Computed values

## hexagonal molybdenum phosphide (P-6m2), Ru_P, rich limits from the elemental reference phases or the onset of spontaneous vacancy formation, neglecting secondary compound phases
PBEsol on r2SCAN geometries results
remark: not checked against measurements
E_sol(Ru), Mo-rich, μ_Ru = E_bulk(Ru): 3.22 eV
E_sol(Ru), P-rich, μ_Ru = E_bulk(Ru): 4.74 eV

## hexagonal tantalum nitride (P-62m), Cl at a vacancy trap on the N sublattice, Cl with 5 Ta and 4 N neighbors, including N vacancy formation, chemical potentials from gaseous Cl2 for Cl and the pure element for N
PBEsol on rescaled r2SCAN geometries results
remark: not checked against measurements
solution energy without ZPE correction: 6.51 eV
E_sol incl. r2SCAN ZPE: 6.57 eV

## an extra Al atom in amorphous Ru80P20, relaxed from the largest voids, mean over sites
r2SCAN results
remark: not checked against measurements; a learned potential made the glass
solution energy with respect to elemental bulk Al: -0.60 eV

## ruthenium interstitial in amorphous In2O3, in charge state +4, EF = (E_VBM + E_CBM)/2, averaged over the most favourable site per cell
PBEsol on r2SCAN geometries results
remark: not checked against measurements; a learned potential made the glass; an electronic state is unsure; charge or spin leaves the guest in some cells
solution energy with respect to elemental bulk Ru: -2.32 eV
solution energy with a gas-phase Ru atom as reference: -10.08 eV

## BPSG with an atomic ratio B:P:Si = 3:2:14 (modeled as Si28B6P4O75), one Cl2 molecule, lowest-energy solute site in one amorphous cell, centred 2.91 Å from the nearest atom of the solute-free host, minimum solute–host separation r(Cl–O) = 2.66 Å
r2SCAN+rVV10 results
remark: not checked against measurements; the glass is a bond-switching model
incorporation energy relative to the isolated gas species (negative if bound): -0.49 eV
ZPE correction to the solution energy: 0.03 eV

## cubic scandium trialuminide (Pm-3m), F at a vacancy trap on the Sc sublattice, F neighboring 3 Al, incl. Sc vacancy formation, μ_F from HF with H2 as product, μ_Sc from pure Sc
r2SCAN results
remark: not checked against measurements
solution energy without ZPE correction: 2.28 eV
heat of solution with zero-point correction: 2.22 eV

## an extra Au atom in amorphous Ta4N5, relaxed from the largest voids, mean over sites
PBEsol on r2SCAN geometries results
remark: not checked against measurements; a learned potential made the glass; the glass settled further at some sites
solution energy with respect to elemental bulk Au: 0.84 eV

## NiAl (Pm-3m), Si on Ni's site, rich limits set by the pure elements or spontaneous vacancies, ignoring other compounds
PBEsol on r2SCAN geometries results
remark: not checked against measurements
E_sol(Si), Ni-rich, μ_Si = E_bulk(Si): 1.93 eV
E_sol(Si), Al-rich, μ_Si = E_bulk(Si): 0.81 eV

## germanium interstitial in amorphous Si3N4, in charge state +4, EF = (E_VBM + E_CBM)/2, averaged over the most favourable site per cell
r2SCAN results
remark: not checked against measurements; a learned potential made the glass; the guest binds to a flaw of the glass in some cells
solution energy with respect to elemental bulk Ge: 7.11 eV
solution energy with a gas-phase Ge atom as reference: 3.24 eV

## interstitial In solute atom in amorphous Si:H with c_H = 10 at.%, in charge state +2, EF = (E_VBM + E_CBM)/2, averaged over the most favourable site per cell
HSE06 on r2SCAN geometries results
remark: not checked against measurements; a learned potential made the glass; charge or spin leaves the guest in some cells; the glass settled further in some cells
solution energy with a gas-phase In atom as reference: -1.09 eV

## hexagonal palladium silicide (P-62m), H_i, lowest-energy site, H referenced to gas-phase H2
PBEsol on rescaled r2SCAN geometries results
remark: not checked against measurements
solution energy without ZPE correction: 0.50 eV
E_sol incl. r2SCAN ZPE: 0.52 eV

## tetragonal tungsten disilicide (I4/mmm), B at a vacancy trap on the W sublattice, B coordinated by 4 Si and 3 W, vacancy formation energy included, B referenced to α-rhombohedral boron and removed W to elemental W
r2SCAN results
remark: not checked against measurements; vacancy energies converge slowly with the cell's size in this crystal
solution energy without ZPE correction: 5.17 eV